Computed values

tetragonal Sn4NiIr(101) surface in P4/mmm (film 10.9 angstroms in thickness) was studied in HSE06, where its N(E) within ~0.2 eV of EF equals 0.231 states/eV per atom.
A film, in (10-10) orientation, of AlZn2PdY4 (t_film ≈ 7 Å, surface ∥ parent {211}_cubic, outermost Al → In) was studied in PBEsol, where its calculated band gap equals 0.00 eV.
Ru3Pt5 in P4/mmm was studied in HISS, where its N(E) within ~0.4 eV of EF equals 0.781 states/eV per atom.
A free-standing 2D crystal of trigonal RhAg2Br6 in P-31m (1-layer) was studied in mBEEF, where its N(E) within ~0.2 eV of EF equals 1.206 states/eV per atom.
Within r2SCAN, a Sc_Mo center in cubic Mo in Im-3m (1/32 substitution) (remark: doubtful) is found to have a N(E) within ~0.4 eV of EF of 0.550 states/eV per atom.
Within r2SCAN+rVV10, orthorhombic VTiO4(100) surface in Pmma (film 7.6 angstroms in thickness) is found to have a magnetic moment of 0.17 Bohr magnetons per atom.
tetragonal GaInPd2Ca(100) surface in P4/nmm (film 8.7 angstroms in thickness) was studied in HSE06, where its work function φ equals 3.79 eV.
A neutral Ti-on-W antisite in Ti5WRu4 in P4/mmm (40-atom cell) was studied in HSE06, where its N(E) within ~0.4 eV of EF equals 0.350 states/eV per atom.
A Vac_Pb⁰ center in trigonal Pb2GeBr6 in P-31m (27-atom cell, chemical potentials of the pure elements) was studied in PET-OMAD-S (machine-learned potential) (remark: doubtful: it includes the strain energy of another functional's geometry), where its formation energy E_f equals 2.91 eV.
A Vac_Te⁰ center (site 2 of 2) in rhombohedral Sc8Ge3BiTe4 in R-3m (32-atom cell, chemical potentials of the pure elements) was studied in PBEsol, where its formation energy E_f equals 3.72 eV.
Within HSE06, a F_O center (site 1 of 3) in monoclinic Cr2ScRbO8 in C2/m (1/24 substitution) is found to have a calculated energy separation between the highest filled and lowest empty states of 2.599 eV, a total spin moment per cell of 1 μ_B and a highest spin moment of any atom of 0.805 μ_B.
monoclinic Pb4Mg3Se7(110) surface in C2/m (film 8.0 angstroms in thickness) was studied in r2SCAN, where its ionization potential equals 5.23 eV.
Within N12-SX, monoclinic CdCs2AsH(100) surface in P2_1/m (film 14.5 angstroms in thickness) is found to have a calculated band gap of 1.22 eV.
tetragonal Cu2BaSb2(100) surface in P4/nmm (film 4.6 angstroms in thickness) was studied in r2SCAN, where its specific surface energy equals 0.59 J m⁻².
An In_Sn center in trigonal SnIrLa in P31m (1/9 substitution) was studied in r2SCAN+SOC (remark: doubtful: it includes the strain energy of another functional's geometry), where its energy of substitution equals 0.36 eV.
The (11-20) surface of CoPdNi5 in R3m (3.8 Å film) was studied in PET-OMat-S (machine-learned potential), where its specific surface energy equals 2.12 J m⁻².
Within PBEsol+DMFT, trigonal Al2Rh2Si in P-3m1 is found to have a largest screened d-shell local moment in the paramagnetic phase of 0.018 μ_B, an instantaneous d-shell moment (maximum over sites) of 1.124 μ_B and a mass enhancement m*/m of 1.044.
Within HSE06, the (10-10) surface of Pt2PdSn6 in P-3m1 (11.8 Å film) is found to have a work function φ of 4.46 eV.
trigonal NiSiP2 in P3m1 was studied in PBEsol+DMFT, where its largest screened d-shell local moment in the paramagnetic phase equals 0.072 μ_B and its instantaneous d-shell moment (maximum over sites) equals 1.012 μ_B.
Within r2SCAN, tetragonal Co2HoSi2 in I4/mmm is found to have a N(E) within ~0.2 eV of EF of 0.690 states/eV per atom, a near-EF spin polarization of -27.91 % and a highest spin moment of any atom of 3.999 μ_B.
tetragonal NdSF(100) surface in P4/nmm (film 5.8 angstroms in thickness) was studied in PBEsol, where its highest spin moment of any atom equals 2.991 μ_B.
Within r2SCAN, tetragonal Ga3Ni2Mn in P4/mmm is found to have a cell length a of 2.819 angstrom, a length of lattice vector c of 9.541 angstrom, a calculated density of 8.356 g/cc, an average nearest-neighbor distance ⟨dNN⟩ of 2.520 angstrom and a shortest interatomic distance of 2.478 angstrom.
Within HSE06, tetragonal Mo3WNb(110) surface in I4mm (film 4.5 angstroms in thickness) is found to have a calculated band gap of 0.00 eV.
Within HSE06, tetragonal ordered Cd0.4Hg0.4Zn0.2Te(100) surface in I-4m2 (film 9.1 angstroms in thickness) is found to have a calculated minimum direct energy gap of 1.608 eV.
monoclinic MoYN3 in P2_1/m was studied in r2SCAN, where its atomic volume equals 15.4 Å³/atom.
A Vac_Al⁰ center (site 3 of 4) in monoclinic ordered In0.25Ga0.25Al0.5N in Pm (32-atom cell, chemical potentials of the pure elements) was studied in HSE06 (remark: doubtful: it includes the strain energy of another functional's geometry), where its formation energy E_f equals 8.93 eV.
monoclinic Ag2CoY8 in C2/m was studied in PET-OMat-S (machine-learned potential), where its ΔEf equals -0.14 eV atom⁻¹.
Within r2SCAN+rVV10, a Cu_Cr⁰ center in tetragonal CrCu2Se4 in I-42m (35 atoms per supercell) is found to have a calculated largest gap near EF of 0.291 eV and a calculated energy separation between the highest filled and lowest empty states of 0.000 eV.
Within OFR2, an Au_Pt center (site 3 of 4) in tetragonal Pt9RuMg2 in P4/mmm (1/18 substitution) is found to have a N(E) within ~0.4 eV of EF of 0.951 states/eV per atom.
Within PBEsol, rhombohedral ZrAg2Cl6(0001) surface in R-3 (film 5.8 angstroms in thickness) is found to have a specific surface energy of 0.02 J m⁻².
monoclinic Y6Mg2C in C2/m was studied in LDA, where its N(E) within ~0.2 eV of EF equals 1.083 states/eV per atom.
tetragonal NiSc2Mg in P4/mmm was studied in GAM, where its N(E) within ~0.4 eV of EF equals 0.899 states/eV per atom.